otherwise H-terminated Ge(001)-(2×1), reaction H2S(g) → SH* + H* (dissociative adsorption) at the two atoms of one dimer (bare Ge and bare Ge), slab model with a 2.56 nm² lateral cell
functional: RPBE//r2SCAN+rVV10
remark: not checked against measurements
adsorption energy before reaction, E(adsorbed) − E(separated): -0.23 eV
reaction energy from separated reactants to product: -1.17 eV

amorphous SiO₂ with one OH group per six Si atoms (Si₃₆O₇₅H₆ model), reaction Si-O + NH3 → Si-NH2 + H-O of one molecule with one Si-O bond, 3 typical bonds, averaged
functional: rev-vdW-DF2 on r2SCAN+rVV10 geometries
remark: barely checked against measurements; the glass is a bond-switching model; probably about 0.2 eV too low, to judge by coupled cluster on molecules
energy of the transition state with respect to the separated reactants (free molecule and glass): 1.51 eV
barrier to reaction from the molecule's energetically most favourable state beside the bond: 1.74 eV

gaseous RhBr3, name: rhodium tribromide
functional: B2GP-PLYP-D3(BJ)//ωB97X-D3(BJ)
remark: not checked against measurements; a ground state's spin is unsure; the ion may have a lower form
AIE: 9.17 eV

monoclinic ZrHfO₄ in No. 7, Cu_Hf, total spin moment of 1 μB in the -2 charge state and 0 μB in the -3 charge state
functional: DFT (r2SCAN)
remark: one vibration describes it poorly; such values missed their lab check
Huang–Rhys factor on the q = -2 potential energy surface, starting from the q = -3 structure: 53
effective phonon energy ħΩ in charge state -2, along the -2/-3 configuration coordinate: 23 meV
Huang–Rhys factor on the q = -3 potential energy surface, starting from the q = -2 structure: 40
effective phonon energy ħΩ in charge state -3, along the -2/-3 configuration coordinate: 17 meV

wurtzite GaN in No. 186, nearest-neighbor As_N–F_N pair, lowest-energy configuration for each charge state
functional: hybrid DFT (HSE06)
remark: its two charges lie on unlike sites or axes; not checked against measurements
(2+/0) thermodynamic transition level above the valence band edge: 2.22 eV
rate of change with pressure of ET − EV for the (+2/0) level: -3 meV/GPa
d(EC − ET)/dp, +2/0 level: 41 meV/GPa

substitutional Ga on one Al site 5.3 Å below the Al-terminated Al₃Ta(110) surface
functional: BEEF-vdW on rescaled rev-vdW-DF2 geometries
remark: the same calculation in rev-vdW-DF2 missed its lab check on pure metals
energy change on replacing one aluminum atom with gallium drawn from gaseous GaH₃ less 3/2 H₂, the removed atom going to solid aluminum: -1.08 eV

interstitial oxygen near the interface between amorphous HfO₂ and the underlying amorphous InGaZnO₄, 1.8 Å into the amorphous HfO2 from interface 1, bonded to 3 Hf at charge +2, bonded to 1 Ga + 2 Hf + 1 In at charge -2
functional: hybrid DFT (HSE06)
remark: one site in one model; a metastable level; the defect moves or rebonds away from this site; this method missed its lab check
(+1/0) charge transition level above the a-InGaZnO₄ VBM: 1.12 eV
thermodynamic transition level (+1/0), energy below the conduction band minimum of amorphous InGaZnO₄: 1.51 eV
(+1/0) charge transition level above the a-HfO₂ VBM: 0.81 eV
thermodynamic transition level (+1/0), energy below the conduction band minimum of amorphous HfO₂: 4.75 eV

Ge on Se's site in free-standing monolayer InSe
functional: hybrid DFT (HSE06)
remark: such sites, shapes and spins missed their lab check
net spin polarization N_↑ − N_↓ in the -2 charge state: 0.0 μ_B
distance from Ge to the nearest In atom, charge state q = -2: 2.64 Å
Bader charge on Ge (q = -2): -0.27 e